r2SCAN+rVV10 predicts that the Ni(111) surface carrying 6.4 adsorbed chlorine atoms per nm², with no termination before adsorption (0.62 nm² cell) has a n$_{bb}$,broken per simulation cell of 0.0. ωB97M-V//ωB97X-D3(BJ) predicts that gaseous WCl2 (name: tungsten dichloride) (remark: a ground state's spin is unsure) has a ΔE for cation relaxation from the neutral equilibrium structure of -0.27 eV and an E(anion, optimized) − E(anion, neutral geometry) of -0.22 eV. PBE0-D3(BJ) predicts that the gas-phase reaction SiH3(CH2SiMe3) → SiH2 + SiMe4 has an imaginary frequency of the transition state (absolute value) of 1150 1/cm, a breaking Si-H bond length in the transition state of 1.522 Å, a breaking Si-C bond length in the transition state of 2.211 Å and a C-H distance of the forming bond at the TS of 1.479 Å. r2SCAN predicts that a Ga atom (bonded to 5 O; 2.97 Å from the defect) at an O vacancy (charge 0; the missing O was bonded to 3 Ga; nearest metals Ga at 1.4 Å, Ga at 1.6 Å, Ga at 2.1 Å, Ga at 3.0 Å and Ga at 3.4 Å) in amorphous Ga2O3 (remark: such values missed their lab check; a learned potential made the glass) has a nuclear quadrupole coupling constant C_Q of ⁷¹Ga of 15.6 MHz and an EFG asymmetry parameter η of 0.20.